Computed values

Formula & Space group & System & Method & Remark & Result \\
\hline
α-cristobalite SiO2(101) with a single-silanol density of 4.9 nm⁻² & - & band of the Si-O stretch of O bonded to Hf and Si (mixed with the Hf-O stretch of O bonded to Hf and Si; one mode per cell) at the reacting site after the step O-HfBr3* + H → O-HfBr2* + HBr (earlier: HfBr4 binds at O-H and loses Br as HBr), simulation cell of 1.6 nm² & PBEsol & such values missed their lab check in r2SCAN+rVV10; the product may have lower forms & harm. freq. 1010 cm⁻¹ \\
zinc-blende GaAs & F-43m, cubic & Te-Si pair (TeAs–SiAs), charge 0, Cs symmetry, local vibrational mode: the 2nd highest of 3 & HSE06 at r2SCAN's lattice & - & harmonic wavenumber for a supercell of 64 lattice sites with single-k-point sampling 407 cm⁻¹ \\
clean Mo(110) surface & - & band of the S-C stretch of CH2 bonded to C and S (one mode per cell) at the reacting site after the step EtSH → SEt* + H* (EtSH dissociates at a bond to H), simulation cell of 1.1 nm² & r2SCAN+rVV10 & such values missed their lab check in r2SCAN+rVV10; the product may have lower forms & harm. freq. 605 cm⁻¹; harmonic freq. (deuterated, H → D) 577 cm⁻¹ \\
wurtzite ZnO & - & N-Cu pair (NO–CuZn), charge -1, C3v symmetry, local vibrational mode: the highest of 2, 2-fold degenerate & PBEsol at r2SCAN's lattice & its lab check passed, but had no case like this; may lie within the host's longitudinal optical band & harm. freq. 598 cm⁻¹ \\